A freestanding 0.46 nm (111) film of tungsten in #229 (5 atomic layers thick, [10-1] transport direction, T = 300 K) was studied in PBEsol + non-self-consistent spin-orbit coupling on rescaled r²SCAN geometries (remark: not checked against measurements; very sensitive to the Fermi level), where its Sharvin conductance per unit width with EF shifted by -0.2 eV equals 4.34 G₀/nm, its Sharvin conductance per unit width with EF shifted by -0.1 eV equals 3.85 G₀/nm, its Sharvin conductance per unit width with EF shifted by +0.1 eV equals 1.26 G₀/nm and its Sharvin conductance per unit width with EF shifted by +0.2 eV equals 2.20 G₀/nm.
The reaction O-H* + SiMe3(NMe2) → O-SiMe3* + HNMe2 (SiMe3(NMe2) = (dimethylamino)trimethylsilane) on GaN(0001), with OH on three in four of the top Ga atoms and H2O on the rest (1.05 nm² cell, gas at 10 Pa) was studied in transition-state theory on r²SCAN+rVV10 (remark: this method missed its lab check on sticking probabilities; the polar slab has an unscreened field; the saddle may be that of another motion; the slab has a lower form; with estimated vibrations), where its log10(r_net / s⁻¹) per site at 150 °C, competing reactions neglected equals -14.1, its log10(r_net / s⁻¹) per site at 250 °C, competing reactions neglected equals -12.3, its log10(r_net / s⁻¹) per site at 350 °C, competing reactions neglected equals -11.1 and its log10(r_net / s⁻¹) per site at 450 °C, competing reactions neglected equals -10.3.
the aqueous oxidation of the Si-H bond of Si(GeH3)2(SiH3)-H (a cluster model of SiGe) by HO2⁻ (3 further explicit waters, etchant at 1 mol/L, multistep oxidation) was studied in LC-ωPBE-D3(BJ)/SMD//B3LYP-D4 (remark: this method missed its lab check), where its Gibbs free energy of the reactant complex relative to the separated reactants at 25 °C equals 31.7 kJ mol⁻¹, its relative Gibbs energy of TS1 (Si-O formation, 25 °C, separated reactants taken as zero) equals 41.9 kJ mol⁻¹, its G_rel of the intermediate (adduct, 25 °C, separated reactants as reference) equals 28.0 kJ mol⁻¹, its ΔG‡ of TS2 measured from the separated reactants at 25 °C (H–O formation with Si–H and O–O scission) equals 122.6 kJ mol⁻¹ and its G_rel of the product complex (25 °C, reference: infinitely separated reactants) equals -406.8 kJ mol⁻¹.
Within PBEsol + Boltzmann transport with a constant mean free path, ZrCuSiP in #129 (r2SCAN-relaxed structure) (remark: the same calculation in r2SCAN missed its lab check; a component's sign depends on the scattering that is assumed; so anisotropic that a polycrystal's value can lie far from the mean) is found to have an ordinary Hall coefficient R0 at 295 K in a weak field parallel to a (negative for electron-like carriers) of -11.5 ×10⁻¹⁰ m³/C, an ordinary part of the weak-field Hall coefficient at 295 K for H//c (RH < 0 if electron-like) of -0.614 ×10⁻¹⁰ m³/C and a directional mean of the ordinary Hall coefficient for ωcτ ≪ 1 at 295 K (RH < 0 for electrons) of -7.88 ×10⁻¹⁰ m³/C.